| Crystal | Space group | Case | experiment | Theory | Remark | Result |
|---|---|---|---|---|---|---|
| ZnCd3Se3Te | Cm, #8 | - | - | r2SCAN | - | computed energy band gap 0.91 eV |
| Ni3Si | Fm-3m, #225 | - | - | MACE-MPA-0 (machine-learned potential) | - | cell volume per atom 10.8 Å3/atom |
| CuGeF6 | P-1, #2 | (001) in-plane biaxial strain of -1.5% | - | WC | - | net magnetization 0.12 Bohr magnetons per atom |
| In2PdLa | Fm-3m, #225 | - | - | LDA | doubtful: the cell and its end members may not have kept one structure | mixing enthalpy with respect to Pm-3m PdIn and Pm-3m LaIn 55.62 meV atom⁻¹ |
| Ca4PAsBr2 | P2/m, #10 | - | - | PET-OMAD-S (machine-learned potential) | - | lowest zone-center optical phonon frequency (negative if imaginary) 62.85 cm-1 |
| Zn4HgCdTe6 | P3m1, #156 | - | - | HSE06 | - | computed energy band gap 1.22 eV |
| orthorhombic IrV | - | - | - | r2SCAN | - | density of electronic states g(E) within roughly 0.2 eV on either side of the Fermi level 0.504 states/eV per atom; mean Fermi speed 3.122 10⁵ m/s; direction-averaged ω_p 3.400 eV; ρ_0λ averaged over transport directions 17.41 10⁻¹⁶ Ω m² |
| L12 Pt3Fe | Pm-3m, #221 | uniaxial strain ∥ [110]: -1.5% | unstrained Pt3Fe (Cu3Au type, Pm-3m): ordered moment = 3.3 μB (for Fe, atomically ordered, neutron diffraction) | mBEEF | not the ground state | density of electronic states g(E) within roughly 0.2 eV on either side of the Fermi level 0.833 states/eV per atom; mean Fermi speed 4.121 10⁵ m/s; spin polarization ratio near the Fermi energy -21.58 %; largest local magnetic moment (spin contribution) 3.484 Bohr magnetons; E(ε) − E(0) 2.851 meV atom⁻¹; axial stress under uniaxial loading (tensile positive) -4.444 GPa |